{"formula": "diamond-cubic Ge", "sg": "Fd-3m", "case": "S on Ge's site next to a vacancy of Ge, at the measured lattice, charge -1, spin 1/2, about Cs symmetry, nucleus: Ge with 4 Ge at 2.45 to 2.51 Å, 4.44 Å from the atom with the most spin, mean of 2 alike", "xc": "HSE06", "remark": "probably depends on the cell's size; sensitive to the k-mesh", "local spin population from Voronoi analysis [electrons]": 0.014, "PAW-sphere s spin population of the atom [electrons]": 0.002, "p contribution to the site's PAW-sphere spin magnetisation [electrons]": 0.007}
{"formula": "diamond (C)", "case": "(Mg_C–O_C) defect complex, charge 0, spin 1, about Cs symmetry, nucleus: C with 4 C at 1.53 to 1.55 Å, 6.13 Å from the atom with the most spin, mean of 2 alike", "xc": "r2SCAN on HSE06 geometries", "remark": "the ground state is unsure", "local spin population from Voronoi analysis [electrons]": 0.034}
{"formula": "wurtzite AlN", "case": "point defect Pd_Al, charge +1, spin 1, about C3v symmetry, nucleus: Pd with 4 N at 2.00 to 2.05 Å, part of the defect and with the most spin", "xc": "DD-PBE0 on HSE06 geometries", "local spin population from Voronoi analysis [electrons]": 0.792}
{"formula": "m-HfO₂", "case": "(Ba_Hf–Ta_Hf) defect complex, charge -2, spin 1/2, about C1 symmetry, nucleus: Hf with 7 O at 2.04 to 2.24 Å, 4.02 Å from the atom with the most spin", "xc": "DD-PBE0 on HSE06 geometries", "local spin population from Voronoi analysis [electrons]": 0.004}
{"formula": "diamond cubic Si", "sg": "Fd3̄m", "case": "(Bi_Si–Zn_Si) defect complex, charge 0, spin 1/2, about Cs symmetry, nucleus: Si with 3 Si at 2.33 to 2.34 Å and 1 Zn at 2.44 Å, with the most spin", "xc": "DD-PBE0 on HSE06 geometries", "remark": "probably depends on the cell's size", "local spin population from Voronoi analysis [electrons]": 0.189}
{"formula": "periclase (MgO)", "case": "point defect Os_Mg, charge -1, spin 1/2, about D4h symmetry, nucleus: Os with 6 O at 2.19 to 2.43 Å, part of the defect and with the most spin", "xc": "DD-PBE0 on HSE06 geometries", "local spin population from Voronoi analysis [electrons]": 0.740}
{"formula": "zinc blende SiGe", "sg": "F4̄3m", "case": "(P_Ge–Oᵢ) defect complex, an ordered alloy, charge 0, spin 1/2, about Cs symmetry, nucleus: Si with 1 P at 2.32 Å and 3 Ge at 2.37 to 2.41 Å, 2.32 Å from the atom with the most spin, mean of 2 alike", "xc": "PBEsol on HSE06 geometries", "remark": "this charge is never the stable one; probably depends on the cell's size; sensitive to the k-mesh", "local spin population from Voronoi analysis [electrons]": 0.051}
{"formula": "zinc-blende GaAs", "sg": "F-43m", "case": "Ir on Ga's site, charge 0, spin 1, about Cs symmetry, nucleus: Ga with 4 As at 2.45 Å, 4.05 Å from the atom with the most spin, mean of 2 alike", "xc": "HSE06", "remark": "the ground state is unsure", "local spin population from Voronoi analysis [electrons]": 0.029, "PAW-sphere s spin population of the atom [electrons]": 0.006, "p contribution to the site's PAW-sphere spin magnetisation [electrons]": 0.013, "d-orbital spin population in the atom's PAW sphere [electrons]": 0.006}
{"formula": "4H-SiC", "sg": "P63mc", "case": "Ca on Si's site, 4H polytype, charge 0, spin 1, on the quasi-cubic site of Si, about Cs symmetry, nucleus: Si with 4 C at 1.87 to 1.89 Å, 4.49 Å from the atom with the most spin, mean of 2 alike", "xc": "PBEsol on HSE06 geometries", "local spin population from Voronoi analysis [electrons]": 0.009}
{"formula": "m-ZrO₂", "case": "point defect Pt_Zr, charge -1, spin 1/2, about C1 symmetry, nucleus: Zr with 7 O at 1.99 to 2.32 Å, 3.97 Å from the atom with the most spin", "xc": "PBEsol on HSE06 geometries", "remark": "this charge is never the stable one", "local spin population from Voronoi analysis [electrons]": 0.021}
{"formula": "alpha-Al₂O₃", "case": "(C_O–Y_Al) defect complex, charge +1, spin 1/2, about C1 symmetry, nucleus: Y with 6 O at 2.06 to 3.06 Å and 1 C at 2.49 Å, part of the defect, 2.49 Å from the atom with the most spin", "xc": "PBEsol on HSE06 geometries", "remark": "a lower, rearranged state exists", "local spin population from Voronoi analysis [electrons]": 0.045}
{"formula": "α-quartz SiO₂", "case": "(S_O–Sn_Si) defect complex, charge -1, spin 1/2, about C1 symmetry, nucleus: Si with 4 O at 1.57 to 1.63 Å, 3.37 Å from the atom with the most spin", "xc": "HSE06", "local spin population from Voronoi analysis [electrons]": 0.002, "PAW-sphere s spin population of the atom [electrons]": 0.001, "p contribution to the site's PAW-sphere spin magnetisation [electrons]": 0.001}